Computed values

We ran MACE-MPA-0 (machine-learned potential) on orthorhombic NiSi (Pmmn, orthorhombic) (remark: doubtful: it relaxed to a cell whose proportions differ from the given one's by over 8%) and found that its E_form is -0.46 eV atom⁻¹. Experiment gives NiSi (Pnma) a formation enthalpy of -83.9 kJ/mol (298 K). When monoclinic SrCa2Mg3O6 (C2/m, monoclinic) is calculated with vdW-DF-cx (remark: doubtful: it includes the strain energy of another functional's geometry), the E_form is -2.96 eV atom⁻¹. We ran WC on orthorhombic La3Cu (Pnma, orthorhombic) (remark: doubtful: it includes the strain energy of another functional's geometry) and found that its E_form is 0.01 eV atom⁻¹. We ran LDA on In3Al2Ga2P2As5 (Cm) (remark: doubtful: it includes the strain energy of another functional's geometry) and found that its E_form is -0.31 eV atom⁻¹. We ran r²SCAN on monoclinic ZnHg2In3P3S3 (Cm, monoclinic) and found that its E_form is -0.43 eV atom⁻¹. We ran r2SCAN+SOC on tetragonal InAu2Sb (P4/mmm, tetragonal) (remark: doubtful: it includes the strain energy of another functional's geometry) and found that its E_form is -0.12 eV atom⁻¹. When triclinic La3Ag3In (P-1, triclinic) is calculated with HSE (remark: doubtful: it includes the strain energy of another functional's geometry), the E_form is -0.32 eV atom⁻¹. We ran LDA on orthorhombic Ti3SnO (Cmcm, orthorhombic) (remark: doubtful: it includes the strain energy of another functional's geometry) and found that its E_form is -1.46 eV atom⁻¹. When CuWS4 (C2/c) is calculated with r2SCAN+rVV10, the E_form is -0.35 eV atom⁻¹. We ran GGA-PBEsol on tetragonal CaIr4Zn8 (I4/mmm, tetragonal) and found that its E_form is -0.28 eV atom⁻¹. When B5N4P (I-4) is calculated with r2SCAN+D4, the E_form is -0.82 eV atom⁻¹. We ran PET-MAD-S 1.6 (machine-learned potential) on rhombohedral Nb2VWC3 (R3m, rhombohedral) and found that its E_form is -0.38 eV atom⁻¹.